Computed values

electron-impact fragmentation of gas-phase MoO2Cl2(thf) into the MoOCl2(thf)⁺ cation and a neutral oxygen atom, e⁻ + MoO2Cl2(thf) → MoOCl2(thf)⁺ + O + 2 e⁻, thf: tetrahydrofuran by ωB97M-V//ωB97X-D3(BJ) (remark: not checked against measurements) => 0 K thermochemical threshold energy 12.56 eV
gas-phase dissociative electron attachment e⁻ + MgCp(OtBu) → Mg(OtBu)⁻ + Cp by PBE0-D3(BJ)//ωB97X-D3(BJ) (remark: not checked against measurements) => 0 K thermochemical threshold energy 2.18 eV
gas-phase dissociative electron attachment e⁻ + PMe2(NEtMe) → PMe2⁻ + NEtMe by PBE0-D3(BJ)//ωB97X-D3(BJ) (remark: not checked against measurements) => 0 K thermochemical threshold energy 2.30 eV
the gas-phase dissociative ionization e⁻ + Ru(CO)3(PH3) → Ru(CO)2(PH3) + CO⁺ + 2 e⁻ by CCSD(T)//ωB97X-D3(BJ) (remark: not checked against measurements; some of this molecule's thresholds have a large triples correction) => 0 K thermochemical threshold energy 15.73 eV
the gas-phase dissociative ionization e⁻ + MgCp2 → MgCp + Cp⁺ + 2 e⁻ by CCSD(T)//ωB97X-D3(BJ) (remark: not checked against measurements) => 0 K thermochemical threshold energy 11.92 eV
gas-phase ion-pair formation e⁻ + MgCl(OSiMe3) → Mg(OSiMe3)⁺ (rearranged) + Cl⁻ + e⁻ by CCSD(T)//ωB97X-D3(BJ) (remark: not checked against measurements) => 0 K thermochemical threshold energy 8.31 eV
gas-phase dissociative ionization e⁻ + InMe3(NHMe2) → InMe3⁺ + HNMe2 + 2 e⁻ by CCSD(T)//ωB97X-D3(BJ) (remark: not checked against measurements) => 0 K thermochemical threshold energy 8.95 eV
the gas-phase ion-pair formation e⁻ + TaCl5(PH3) → TaCl4(PH3)⁺ + Cl⁻ + e⁻ by CCSD(T)//ωB97X-D3(BJ) (remark: not checked against measurements) => 0 K thermochemical threshold energy 6.94 eV
electron-impact ionization of gaseous TiCl4(py) with loss of a neutral Cl atom, giving the TiCl3(py)⁺ cation and 2 outgoing electrons, py: pyridine by r²SCAN-D4//ωB97X-D3(BJ) (remark: not checked against measurements) => 0 K thermochemical threshold energy 9.96 eV
the gas-phase dissociative electron attachment e⁻ + SiF2(NHtBu) → SiF2 + NHtBu⁻ by CCSD(T)//ωB97X-D3(BJ) (remark: not checked against measurements) => 0 K thermochemical threshold energy 1.51 eV
the gas-phase dissociative electron attachment e⁻ + Co(NH2)(cod) → Co(cod) + NH2⁻, cod: 1,5-cyclooctadiene by ωB97M-V//ωB97X-D3(BJ) (remark: not checked against measurements; spin-contaminated) => 0 K thermochemical threshold energy 2.66 eV
gas-phase dissociative electron attachment e⁻ + PdCp(allyl) → Pd(allyl) + Cp⁻ by CCSD(T)//ωB97X-D3(BJ) (remark: not checked against measurements) => 0 K thermochemical threshold energy 1.71 eV
gas-phase dissociative electron attachment e⁻ + Te(NEtMe)2 → Te(NEtMe)⁻ + NEtMe by B2GP-PLYP-D3(BJ)//ωB97X-D3(BJ) (remark: not checked against measurements) => 0 K thermochemical threshold energy 0.15 eV
gas-phase dissociative electron attachment e⁻ + PH2(hmds) → PH2 + hmds⁻, hmds: bis(trimethylsilyl)amido by PBE0-D3(BJ)//ωB97X-D3(BJ) (remark: not checked against measurements) => 0 K thermochemical threshold energy 0.85 eV
gas-phase ion-pair formation e⁻ + Pt(OH)(dmap) → Pt(dmap)⁺ + OH⁻ + e⁻, dmap: 1-dimethylamino-2-propoxo by ωB97M-V//ωB97X-D3(BJ) (remark: not checked against measurements) => 0 K thermochemical threshold energy 8.59 eV
the gas-phase dissociative ionization e⁻ + LaCl2(OSiMe3) → LaCl(OSiMe3) + Cl⁺ + 2 e⁻ by CCSD(T)//ωB97X-D3(BJ) (remark: not checked against measurements) => 0 K thermochemical threshold energy 18.14 eV
ion-pair process e⁻ + MoCl5(NiPr2)(g) → MoCl5⁻(g) + NiPr2⁺(g, rearranged) + e⁻ by PBE0-D3(BJ)//ωB97X-D3(BJ) (remark: not checked against measurements) => 0 K thermochemical threshold energy 1.64 eV
the gas-phase ion-pair formation e⁻ + ScEt2(OH) → ScEt2⁺ (rearranged) + OH⁻ + e⁻ by PBE0-D3(BJ)//ωB97X-D3(BJ) (remark: not checked against measurements) => 0 K thermochemical threshold energy 9.18 eV
the gas-phase dissociative ionization e⁻ + P(NH2)(OtBu)2 → P(NH2)(OtBu)⁺ + OtBu + 2 e⁻ by PBE0-D3(BJ)//ωB97X-D3(BJ) (remark: not checked against measurements) => 0 K thermochemical threshold energy 9.60 eV
dissociative electron capture by gaseous Cr(CO)4(PH3) to form the Cr(CO)3(PH3)⁻ anion and neutral CO by ωB97M-V//ωB97X-D3(BJ) (remark: not checked against measurements; the double hybrid and the other functionals disagree) => 0 K thermochemical threshold energy 0.51 eV
gas-phase ion-pair formation e⁻ + Sb(tBu)Cl2 → Sb(tBu)Cl⁺ + Cl⁻ + e⁻ by B2GP-PLYP-D3(BJ)//ωB97X-D3(BJ) (remark: not checked against measurements) => 0 K thermochemical threshold energy 7.57 eV
gas-phase ion-pair formation e⁻ + RhCp(PH3) → RhCp⁻ + PH3⁺ + e⁻ by CCSD(T)//ωB97X-D3(BJ) (remark: not checked against measurements; a ground state's spin is unsure) => 0 K thermochemical threshold energy 10.70 eV
gas-phase ion-pair formation e⁻ + SiF3(hmds) → SiF3⁻ + hmds⁺ (rearranged) + e⁻, hmds: bis(trimethylsilyl)amido by ωB97M-V//ωB97X-D3(BJ) (remark: not checked against measurements) => 0 K thermochemical threshold energy 8.47 eV
gas-phase dissociative electron attachment e⁻ + PtMe3(NH2) → PtMe2(NH2)⁻ + CH3 by PBE0-D3(BJ)//ωB97X-D3(BJ) (remark: not checked against measurements) => 0 K thermochemical threshold energy 0.02 eV